Calculated properties

| formula | system | theory | remark | result |
|---|---|---|---|---|
| a-C:H (36% H) containing one added Ni atom | q = -1, midgap Fermi level, mean over the most stable site in each supercell | r²SCAN | not checked against measurements; the glass is a bond-switching model | solution energy with respect to elemental bulk Ni 2.18 eV; solution energy referenced to the isolated Ni atom -2.41 eV |
| α-cristobalite SiO2(101) with 4.9 single silanols per nm² | reaction O-H* + AlCl3 → O-AlCl2* + HCl (first ligand exchange), 1.63 nm² cell | RPBE//r²SCAN+rVV10 | r2SCAN+rVV10 missed its lab check on barriers; a lower path may exist | E$_a$, largest rise from a local minimum to a saddle point 0.80 eV; transition-state energy relative to the separated reactants -0.05 eV; reverse activation barrier, largest minimum-to-saddle rise 0.53 eV |
| bare C54-TiSi2(001) | Cl atom (bonded to Ti of the surface) of reacted SiH3Cl (split into SiH3 (on Si and Ti) and Cl (on Ti)), coverage 0.64 per nm² | r²SCAN on r²SCAN+rVV10 geometries | the thin slab distorts; the surface is metastable, as it has a lower form; other products may be lower | Cl Bader charge (ground state) -0.64 e; final-state partial charge on Cl from Bader analysis, including the charge of the core hole -0.01 e; increase in the adsorbate's Bader electron population with the core hole (an overestimate of the charge transfer) 0.45 |
| amorphous Ga-Zn oxide (Ga:Zn = 2:1) | Ga atom (bonded to 4 O at 1.83 to 1.91 Å), defect-free, quenched sample 8 | r²SCAN | such values missed their lab check; a learned potential made the glass | ⁷¹Ga quadrupolar coupling constant C_Q 21.3 MHz; EFG tensor asymmetry 0.52 |
| aqueous cleavage of the Si-O bond of Si(OSiH3)2(O⁻)-OSiH3 (a cluster model of SiO2 in an alkali) by F⁻ | microsolvated by 3 extra waters, 1 mol/L etchant, associative route | LC-ωPBE-D3(BJ)/SMD//B3LYP-D4 | this method missed its lab check; a structure keeps a stray imaginary mode; continuum solvation is poor at so high a charge | free-energy barrier height of TS2 vs. free reactants (Si–O made, Si–O broken), 25 °C 84.8 kJ mol⁻¹ |
| the aqueous cleavage of the Si-As bond of SiF3-AsH2 (a cluster model of arsenic-doped silicon) by OH⁻ | 3 further explicit waters, etchant at 1 mol/L, associative path | PBE0-D3(BJ)/SMD//B3LYP-D4 | this method missed its lab check; no saddle was found, so a constrained structure stands in for it | activation free energy ΔG‡ from the isolated reactants to TS1 at 25 °C (H transfer with formation of the Si-O bond) 41.5 kJ mol⁻¹ |
| Cl at the symmetric Σ5 (310)[001] tilt GB in W (bcc) | substitutional solute on the W site, 6.3 atoms nm⁻² | r²SCAN | the solute changed the boundary's structure | closest Cl-W approach 2.42 Å; net atomic charge of the Cl solute from Bader analysis -0.77 e; increase in normal expansion over the pure, solute-free grain boundary 0.15 Å |
| the reaction CH2CHCHC* → CHCHCHC* + H* on Rh(100) | - | rev-vdW-DF2 | - | carbon-hydrogen distance in the activated complex (bond being broken) 1.62 Å; absolute value of the transition-state imaginary frequency, frozen slab 789 cm-1; net QTAIM charge on the adsorbate in the transition state -0.55 e; zero-point energy correction to the forward activation energy -0.13 eV |